Simulation summary

monoclinic zirconia (P2₁/c), pair made of Y on the Zr site and N on the O site (YZr–NO), charge +3, spin 1/2, on the O site with 3 Zr at a mean 2.09 Å, about C1 symmetry, nucleus: Zr with 6 O at 2.07 to 2.20 Å and 1 N at 2.42 Å, 2.42 Å from the atom with the most spin by HSE06 -> quadrupole interaction constant eQV_zz/h for zirconium-91 -48.6 MHz, electric field gradient asymmetry parameter 0.24, ∫(ρ↑ − ρ↓) dV over the atom's Voronoi cell -0.004 electrons, net s-electron spin within the atom's projector augmented-wave sphere -0.001 electrons, spin-up minus spin-down p occupation in the atom's PAW sphere -0.001 electrons, d-projected spin magnetization within the atom's PAW sphere -0.003 electrons
HfZrO4 (Pc), C on O's site next to C on O's site, polar orthorhombic phase, Hf and Zr in alternate (001) planes, charge +1, spin 1/2, on the O site with 2 Hf and 2 Zr at a mean 2.19 Å and the O site with 2 Hf and 2 Zr at a mean 2.19 Å, about C1 symmetry, nucleus: Zr with 6 O at 1.97 to 2.43 Å and 2 C at 2.28 to 2.32 Å, 2.28 Å from the atom with the most spin by PBEsol on HSE06 geometries (remark: not checked against measurements; this charge is never the stable one) -> quadrupole interaction constant eQV_zz/h for zirconium-91 69.0 MHz